According to HSE06, a hydrogen interstitial defect in 4H-SiC (in the lowest form on its migration path) (remark: a rival form or path lies close; not checked against measurements) has a relaxation volume (charge state -1, electron reservoir at the VBM) of 2.6 Å3 and a charge-state -1 relaxation volume, Fermi level pinned to the conduction band edge of 2.3 Å3. According to r2SCAN, the aluminum-nitrogen pair (Al_Hf–N_O) in polar orthorhombic HfO2 in Pca21 (in its lowest form at each charge) (remark: not checked against measurements) has a relaxation volume (charge state +1, electron reservoir at the VBM) of 1.5 Å3 and a charge-state +1 relaxation volume, Fermi level pinned to the conduction band edge of 3.3 Å3. According to DD-r2SCAN, vanadium at a substitutional site in Si (in its lowest form at each charge) (remark: the spin is unsure) has a V_rel (q = 0) of 5.7 Å3, a minimum dE_f/dε over defect orientations for biaxial tensile strain in the (001) plane, charge state 0 of -61 meV/%, an upper bound over defect orientations of the formation energy change per unit tensile biaxial strain in the (001) plane, defect charge 0 of -13 meV/%, a minimum ∂E_form/∂ε over orientations, uniaxial tension along [110] with lateral relaxation, charge state 0 of -28 meV/% and a strain derivative of the defect formation energy for uniaxial stress along [110] (tensile strain positive), charge state 0, maximum over defect orientations of -6 meV/%.